First-principles data

InSc2YN4 [P2/m, No. 10]
functional: WC
volume: 12.4 A^3/atom

Zn3HgCdSe5 [Imm2, No. 44], (100) surface plane, 8.2 Å thick layer
functional: DFT-PBEsol
surface energy per unit area: 0.33 J/m2

Hf3P [Cmcm, No. 63], (010) surface plane, 10.2 Å thick layer
functional: DFT-r2SCAN
work function: 4.02 eV

Ag2Cu7 [Immm]
functional: DFT-PBEsol
incompressibility: 149 GPa

Ga3NiLa [I-4m2, No. 119], (100) surface plane, 8.4 Å thick layer
functional: DFT-PBEsol
surface energy per unit area: 1.19 J/m2

chalcopyrite copper indium sulfide [I-42d, No. 122], substitutional As impurity at the Cu site (As_Cu), site fraction 1/8
functional: DFT-r2SCAN
unit-cell parameter a: 5.527 Å
c-axis lattice parameter: 11.39 Å
average distance from the impurity site to the 4 nearest atoms: 2.601 Å
volume change per atom: 2.407 %

AlZn4Au3Ca2 [P-4m2, No. 115], neutral Al on the Au site (Al_Au) (8-fold site), 30-atom supercell, referenced to the pure elements
functional: DFT-HSE06
remark: doubtful: it includes the strain energy of another functional's geometry
ΔEf: 0.51 eV

HgCe [Pm-3m, No. 221], (110) surface plane, 8.0 Å thick layer
functional: r2SCAN+SOC
work function: 3.24 eV

chalcopyrite silver indium diselenide [I-42d, No. 122], substitutional Ir impurity at the In site (Ir_In), site fraction 1/10
functional: v2-sregTM
calculated maximum gap around the Fermi energy: 0.361 eV
calculated gap between the highest occupied and lowest unoccupied levels: 0.000 eV
experimental value: undoped AgInSe2 (chalcopyrite, I-42d): band gap = 1.24 eV (300 K)

Au3Ni4 [I4/mmm, No. 139]
functional: DFT-PBEsol
remark: without LO-TO splitting
highest-frequency Γ mode without LO–TO splitting: 252 cm⁻¹

SnInSr2 [P2_1/m, No. 11], (100) surface plane, 18.7 Å thick layer
functional: rev-vdW-DF2
remark: doubtful: it includes the strain energy of another functional's geometry
surface energy per unit area: 0.75 J/m2

MnTa3 [Pm-3n, No. 223], neutral Ta on the Mn site (Ta_Mn), 32 atoms per supercell
functional: r2SCAN-L
electronic density of states near the Fermi level (within about 0.4 eV): 1.043 states/eV per atom

Zn3S2Te [Imm2], (010) surface, 11.9 Å film
functional: HSEsol
calculated band gap: 2.18 eV

ZnKP [P6_3/mmc, No. 194], substitutional Sn impurity at the P site (Sn_P), site fraction 1/8
functional: RS-DDH
calculated gap between the highest occupied and lowest unoccupied levels: 0.000 eV

Ag5Al3 [C2/m], (100) surface, 13.9 Å film
functional: DFT-PBEsol
surface energy per unit area: 0.98 J/m2

potassium astatide [Fm-3m, No. 225], (110) surface plane, 12.7 Å thick layer
functional: WC
IP: 5.09 eV